First-principles data

| Crystal | Symmetry | Method | Result |
|---|---|---|---|
| Li2CoSiO4 | P1 | r2SCAN+U | largest atomic moment 2.50 μB; magnetisation 0.00 T; lead of parallel spins over the best other order -18 meV per magnetic atom |
| Mn₃Rh₄Bi | R-3m | r2SCAN+rVV10 | largest atomic moment 3.99 μB; magnetisation 1.36 T; size of the spin polarisation at Fermi level 77 %; lead of parallel spins over the best other order 38 meV per magnetic atom |